Mg$_2$NiSO$_3$ (Amm2, #38)
functional: TPSS
remark: doubtful: it includes the strain energy of another functional's geometry
alloy formation enthalpy from the Cmmm parent compounds Mg$_2$NiO$_4$ and Mg$_2$NiS$_4$: -13.24 meV/atom